beta-aluminium trifluoride (600 K) was studied in r²SCAN, where its frequency below which heat is carried (50%) equals 164 cm-1 and its frequency below which heat is carried (90%) equals 478 cm-1.

orthorhombic CdBeS2 (cadmium beryllium sulfide) (space group Pna21) (300 K) was studied in r²SCAN, where its frequency below which heat is carried (50%) equals 38 cm-1 and its frequency below which heat is carried (90%) equals 72 cm-1.